First-principles data

At the PBEsol on HSE06 geometries level, a vacancy on the indium sublattice in IGZO (P2/m, No. 10) (Ga and Zn ordered in rows, charge 0, spin 1/2, on the In site with 6 O at a mean 2.19 Å, about C1 symmetry, nucleus: Zn with 5 O at 1.92 to 2.22 Å, 2.99 Å from the atom with the most spin) (remark: the state is in doubt; the isotropic part lacks core polarization) shows a ⁶⁷Zn Fermi contact parameter a of -5.51 MHz and a ⁶⁷Zn dipolar hyperfine coupling T (A∥ = a$_{iso}$ + 2T) of 0.73 MHz.
According to DFT-HSE06, a copper–vacancy defect pair (Cu$_{\mathrm{Zn}}$–V$_{\mathrm{Zn}}$) in wurtzite zinc oxide (charge +1, spin 2, about C1 symmetry, nucleus: Zn with 4 O at 1.94 to 2.01 Å, 4.55 Å from the atom with the most spin) (remark: the ground state is unsure; sensitive to the k-mesh; the isotropic part lacks core polarization) has a ⁶⁷Zn Fermi contact parameter a of -5.08 MHz and a ⁶⁷Zn dipolar hyperfine coupling T (A∥ = a$_{iso}$ + 2T) of -0.49 MHz.